First-principles data

YAl3N4 (Cm), vanadium-for-aluminum substitution, ordered alloy, Wyckoff position 2a, coordinated by 4 N at an average distance of 1.95 Å
functional: r2SCAN
d_min(V–N), q = +2: 1.76 Å
magnitude of the V displacement from its lattice site for defect charge +2: 0.08 Å
d_min(V–N), q = +1: 1.83 Å
magnitude of the V displacement from its lattice site for defect charge +1: 0.06 Å
d_min(V–N), q = 0: 1.93 Å
magnitude of the V displacement from its lattice site for defect charge 0: 0.11 Å